Computed values

PBEsol run on SrMg2Pt3 [P6/mmm, hexagonal] finished: minimum optical phonon frequency at q = 0 = -40 cm^-1, ω_max(Γ) without LO-TO splitting = 356 cm^-1
r²SCAN+rVV10 run on NaLi2Zn3P3 [Imm2, orthorhombic] finished: minimum optical phonon frequency at q = 0 = 81 cm^-1, highest Γ-point phonon frequency including LO–TO splitting = 410 cm^-1, mean polar phonon frequency = 187 cm^-1
r²SCAN+rVV10 run on LiY3SiSe6S [P21, monoclinic] finished: minimum optical phonon frequency at q = 0 = 49 cm^-1, highest Γ-point phonon frequency including LO–TO splitting = 502 cm^-1, mean polar phonon frequency = 113 cm^-1
r²SCAN+D4 run on BiPO4 [P21/m, monoclinic] finished: minimum optical phonon frequency at q = 0 = 50 cm^-1, highest Γ-point phonon frequency including LO–TO splitting = 1167 cm^-1, smallest principal static dielectric constant = 9.54
r²SCAN+rVV10 run on thortveitite (Sc2Si2O7) [C2/m, monoclinic] finished: minimum optical phonon frequency at q = 0 = 137 cm^-1, highest Γ-point phonon frequency including LO–TO splitting = 1230 cm^-1
r²SCAN+rVV10 run on PbGeS3 [P21, monoclinic] finished: minimum optical phonon frequency at q = 0 = 40 cm^-1, highest phonon frequency = 445 cm^-1
r²SCAN+rVV10 run on K4Ge(P2S6)2 [C2/c, monoclinic] finished: minimum optical phonon frequency at q = 0 = 27 cm^-1, highest Γ-point phonon frequency including LO–TO splitting = 692 cm^-1
r²SCAN+rVV10 run on LuZrO3Cl [P4/nmm, tetragonal] finished: minimum optical phonon frequency at q = 0 = 52 cm^-1, highest Γ-point phonon frequency including LO–TO splitting = 677 cm^-1, smallest principal static dielectric constant = 9.95
r²SCAN+rVV10 run on La2O(IO3)(IO4) [Pc, monoclinic] finished: minimum optical phonon frequency at q = 0 = 35 cm^-1, highest Γ-point phonon frequency including LO–TO splitting = 813 cm^-1, smallest principal static dielectric constant = 17.31
r²SCAN+rVV10 run on KSb(PO4)2 [R-3, rhombohedral] finished: minimum optical phonon frequency at q = 0 = 99 cm^-1, highest Γ-point phonon frequency including LO–TO splitting = 1297 cm^-1
r²SCAN+rVV10 run on KNa2PO4 [P-1, triclinic] finished: minimum optical phonon frequency at q = 0 = 54 cm^-1, highest Γ-point phonon frequency including LO–TO splitting = 1143 cm^-1
r²SCAN+rVV10 run on ZnBeSi2O6 [R-3, rhombohedral] finished: minimum optical phonon frequency at q = 0 = 69 cm^-1, highest Γ-point phonon frequency including LO–TO splitting = 1151 cm^-1